Simulation summary

## BaSi2 (#191), r2SCAN structure
r2SCAN meta-GGA results
remark: the lattice has imaginary phonons at 295 K in one or more functionals
mean Fermi velocity v_F: 7.02 ×10⁵ m/s

## Al3Zr2 (#43), r2SCAN structure, axes c < a < b
r2SCAN meta-GGA results
mean Fermi velocity v_F: 4.08 ×10⁵ m/s

## ZnNi3La3 (#63), r2SCAN structure, axes a < b < c
GGA-PBEsol results
mean Fermi velocity v_F: 2.91 ×10⁵ m/s

## TiP-type ZrP, r2SCAN structure
LAK results
mean Fermi velocity v_F: 5.38 ×10⁵ m/s

## AuTe2I (#51), r2SCAN structure, axes b < c < a
r2SCAN meta-GGA results
remark: without dispersion, so weakly bound layers or chains may lie too far apart; its Fermi surface is small, so slight doping could change this greatly
mean Fermi velocity v_F: 3.99 ×10⁵ m/s

## La6Ge3I5 (C2/m), r2SCAN structure, axes b < c < a
LAK results
remark: without dispersion, so weakly bound layers or chains may lie too far apart
mean Fermi velocity v_F: 4.38 ×10⁵ m/s

## AgPt5Si (#123), r2SCAN structure
r²SCAN + spin-orbit coupling results
mean Fermi velocity v_F: 5.30 ×10⁵ m/s

## SnTiSb (#70), r2SCAN structure, axes a < b < c
LAK results
mean Fermi velocity v_F: 4.81 ×10⁵ m/s

## Ni2Ga3 (P-3m1), r2SCAN structure
r²SCAN + spin-orbit coupling results
mean Fermi velocity v_F: 8.29 ×10⁵ m/s

## Cu2Mg (#227), r2SCAN structure
HSE06 hybrid DFT results
mean Fermi velocity v_F: 12.1 ×10⁵ m/s

## CuLuSi (#194), r2SCAN structure
LAK results
mean Fermi velocity v_F: 5.30 ×10⁵ m/s

## PtLaSi2 (#63), r2SCAN structure, axes c < a < b
HSE06 hybrid DFT results
mean Fermi velocity v_F: 8.34 ×10⁵ m/s

## RuLaGe3 (#107), r2SCAN structure
GGA-PBEsol results
mean Fermi velocity v_F: 5.56 ×10⁵ m/s

## Nb5Ba2O9 (#123), r2SCAN structure
LAK results
mean Fermi velocity v_F: 5.78 ×10⁵ m/s

## Re2SbO6 (C2/c), r2SCAN structure, axes b < c < a
HSE06 hybrid DFT results
mean Fermi velocity v_F: 4.51 ×10⁵ m/s

## Ir3Y2Ge5 (#72), r2SCAN structure, axes c < a < b
r2SCAN meta-GGA results
mean Fermi velocity v_F: 4.00 ×10⁵ m/s